First-principles data

According to GGA-PBEsol, Nb4GaSi (I422) has a bulk modulus B_0 of 193 GPa. At the HSE level, NaHgSbTe4 (I-4) shows a cell volume per atom of 41.2 Å^3/atom. According to PBEsol+D3(BJ), LuO₂ (#12) has a calculated band gap of 3.64 eV. At the GGA-PBEsol level, SrMg₅Sb₄ (#164) (remark: doubtful) shows a ⟨ε_∞⟩ of 12.05, a directionally averaged lattice thermal conductivity κ_L at 300 K of 1.715 W m-1 K-1, a basal-plane (⊥ c) lattice thermal conductivity at T = 300 K of 1.642 W m-1 K-1, a c-axis phonon thermal conductivity κ_ph at T = 300 K of 1.862 W m-1 K-1, an average κ_L at 300 K (isotopically pure) of 1.727 W m-1 K-1 and a long-wavelength refractive index n_∞ averaged over polarisation directions of 3.471. At the GGA-PBEsol level, VNb₂Mn₃ (#123) (fixed TaNb₂Mn₃ cell) (remark: without LO-TO splitting) shows an ω_max(Γ) of 313 cm^-1. At the GGA-PBEsol level, wolframite-type gallium orthoniobate (remark: doubtful) shows a hole conductivity effective mass (directional harmonic mean) of 2.085 m₀. At the r2SCANh level, LaPO₃ (#160) (fixed LaAsO₃ cell) shows a calculated minimum direct band gap of 4.402 eV. At the HSE level, Mo₂NiAl₃ (#166) shows an electronic density of states near the Fermi level (within about 0.2 eV) of 0.317 states/eV per atom, a Hill shear modulus of 135.1 GPa, a VRH-averaged elastic modulus E of 328.3 GPa, an elastic constant C11 of 358.1 GPa, an elastic constant C12 of 91.32 GPa and an elastic constant C13 of 99.03 GPa. According to r²SCAN, Mg₃Zn₃S₂Se₄ (#8) (+2% [010] uniaxial strain, lateral dimensions fixed) (remark: without LO-TO splitting) has an ω_max(Γ) of 339 cm^-1. According to HSE, CsRbV₂P₄ (#216) has a cell volume per atom of 31.8 Å^3/atom. At the PET-OMat-S (machine-learned potential) level, BaYZn₃Ag (#9) shows an E_f of -0.25 eV/atom. At the GGA-PBEsol level, MgY₂Rh (#123) shows a calculated band gap of 0.00 eV.